crystal, symmetry, system, theory, remark, result, experiment
aluminum vanadium oxide (AlV₂O₄), "P2₁/m, monoclinic", -, r2SCAN meta-GGA, -, ρ 4.49 g/cm³; E_hull (compound itself excluded from the hull) 68 meV/atom; crystal binding energy relative to isolated atoms 6.24 eV atom⁻¹, -
strontium gallium telluride (SrGa₂Te₄), "I422, tetragonal", -, r2SCAN+rVV10, -, bulk modulus K 29 GPa, -
CdTe, I-43d, -, r2SCAN meta-GGA, -, high-frequency dielectric constant ε_∞ (r2SCAN) 8.79, "CdTe (zincblende, F-43m): electronic permittivity 7.1 (300 K)"
Ba6La3Cu6Ta3O25, Pmm2, neutral O vacancy, r2SCAN meta-GGA, -, ΔM_tot per vacancy 0.34 Bohr magnetons, -
barium iron titanium oxide (Ba₃Fe₂TiO₈), "P4/mmm, tetragonal", Oᵢ center, r2SCAN+U, may include the filling of a band, binding energy for single-O insertion 0.76 eV, -
strontium palladium hydride (Sr₃Pd₄H₁₁), "Fmm2, orthorhombic", -, r2SCAN meta-GGA, -, net spin moment 0.00 μB per atom, -
Fe7Ni16B6, I4/mmm, (101) surface, r2SCAN meta-GGA, "on (101), next to Fe and Ni", "E_a(H₂O(g) dissociative adsorption, r2SCAN) 0.00 eV; r2SCAN E_act for H₂O_ads dissociation 0.60 eV; E_TS(H₂O dissociation, r²SCAN) 0 eV; dissociative chemisorption energy of H₂O with fragments on neighbouring sites at the r²SCAN level -1.35 eV", -
ZnGa₂SiAs₄, "I-42m, tetragonal", -, HSE06 hybrid DFT, -, calculated energy gap 1.62 eV, -
BaLa2Al2TiO9, P3c1, metal: Al, r2SCAN meta-GGA, -, lower limit of the electrochemical stability window vs. Al 0.22 V; gravimetric aluminum storage capacity in the initial reduction step 91 mAh/g; V_ox vs. Al 2.89 V; theoretical Al capacity of the first oxidation plateau 243 mAh/g, -
bismuth telluride (Bi₁₅Te₂₂), "Cm, monoclinic", -, r2SCAN+rVV10, -, ΔH_f -0.20 eV atom⁻¹, -
TiNiAl, Imma, -, r2SCAN meta-GGA, -, transport spin polarization (negative if minority spins dominate) -23 %; ħω_p (minimum over directions) 3.30 eV; largest plasma energy ħω_p along any direction 4.03 eV; ρλ 12.5 10⁻¹⁶ Ω m²; best-axis resistivity scaling figure of merit ρ_0 × λ 10.9 10⁻¹⁶ Ω m²; (ρλ)_max (worst axis) 14.3 10⁻¹⁶ Ω m², -
HgBe7Te8, F-43m, -, r2SCAN+rVV10, -, V/N 24.0 Å³/atom, -
NiNbO3, P-1, -, HSE06 hybrid DFT, -, calculated minimum direct energy gap 1.50 eV; calculated electronic band gap E_g with SOC included 1.45 eV, -
zinc indium aluminum selenide (Zn₂InAl₃Se₈), "P1, triclinic", -, r2SCAN+rVV10, -, net spin moment 0.00 μB per atom, -
indium gallium aluminum phosphide (InGaAl₂P₄), "Pmn2₁, orthorhombic", -, "the study of doping limits (r2SCAN, against HSE06's band edges)", -, p-type Fermi level limit above E_v -0.42 eV; n-type doping limit (E_CBM − E_F) -0.37 eV; larger of the n-type and p-type doping limits -0.37 eV, -
copper cadmium indium sulfide (CuCd₃InS₅), "C2, monoclinic", "neutral V(Cu) center, Cu-rich", r2SCAN meta-GGA, -, formation enthalpy 0.92 eV, -
calcium yttrium nitride (CaY₄N₄), "R3m, rhombohedral", -, r2SCAN meta-GGA, -, V/N 17.1 Å³/atom, -
Li₄Mg₂Mn₂Sc₃AlO₁₂, "P2, monoclinic", "neutral V(O) center, O-rich", r2SCAN+U, -, formation enthalpy 6.84 eV, -
Zn₂Al intermetallic, "I4/mmm, tetragonal", -, r2SCAN meta-GGA, -, V/N 15.0 Å³/atom, -
MgCu2-type ScAl₂, -, (331) face, r2SCAN meta-GGA, -, E_vac − E_F 3.70 eV, -
cerium zirconium oxide (Ce₂ZrO₆), "P-3m1, trigonal", -, r2SCAN meta-GGA, -, net spin moment 0.00 μB per atom, -
NiAlO(AsO₄), "P-1, triclinic", -, r2SCAN+U, -, net spin moment 0.00 μB per atom, -
Pb₂As₂O₇, "Imma, orthorhombic", -, G0W0 with spin-orbit coupling, -, calculated energy gap 2.41 eV, -
magnesium zinc oxide (MgZn₂O₃), "Cmc2₁, orthorhombic", (110) face, r2SCAN meta-GGA, -, surface energy 1.27 J m-2, -